Computed values

Compound	Symmetry	Method	Mean distance from Ge to its 6 nearest neighbours [Å]
GeO2	C2/m	DFT (r2SCAN)	1.894
Ge2MnTe4	C2/m	DFT (r2SCAN)	2.973